DFT results

Compound & System & Functional & Remark & Log10 of the equilibrium fractional coverage by the intact molecule, ignoring reactions (250 °C) \\
\hline
non-crystalline SiO2 with 4.1 surface OH groups per square nanometer & imidazole adsorbed, 1.45 nm² surface unit cell, gas-phase pressure of 10 Pa & transition-state theory on rev-vdW-DF2//r²SCAN+rVV10 & not checked against measurements; one patch of a glass that a learned potential made; the slab has a lower form & -1.1 \\